Simulation summary

InMg2Li (space group Fm-3m) by GGA-PBE → E_form -0.16 eV atom⁻¹
PbTl5CaH (space group P4/nmm) by r2SCAN+rVV10 → E_form -0.20 eV atom⁻¹
monoclinic scandium oxide fluoride (space group P2_1/c) by HSE → E_form -3.95 eV atom⁻¹
IBrCl (space group P21/c) by rev-vdW-DF2 → E_form -0.14 eV atom⁻¹
dilanthanum tricarbide (La2C3) (space group C2/m) by r2SCAN+rVV10 → E_form -0.15 eV atom⁻¹
Ga2Mg3As4 (space group C2) by r2SCAN+rVV10 → E_form -0.51 eV atom⁻¹
PdNaH (space group P-6m2) by r²SCAN → E_form -0.22 eV atom⁻¹
Cr5B3 (space group I4/mcm) by r²SCAN → E_form -0.28 eV atom⁻¹; vs experiment: formation enthalpy -248.9 kJ/mol (tetragonal, 298 K)
Nb7AcBa2O17 (space group P2/m) by r²SCAN → E_form -3.01 eV atom⁻¹
Li2NaSb (space group Pmm2) by r²SCAN → E_form -0.65 eV atom⁻¹
CaTlF3 (space group C2/m) by r2SCAN+rVV10 → E_form -3.29 eV atom⁻¹
Hg2Ge2O5 (space group C2) by r²SCAN → E_form -1.26 eV atom⁻¹
CaY5P4 (space group P-3m1) by r²SCAN → E_form -1.48 eV atom⁻¹
CuLa2 (space group P6_3/mmc) by GGA-PBEsol → E_form 0.12 eV atom⁻¹
AgC4N3 (space group Ima2) by r²SCAN → E_form 0.50 eV atom⁻¹
BeNaSi2P (space group P3m1) by r²SCAN → E_form -0.21 eV atom⁻¹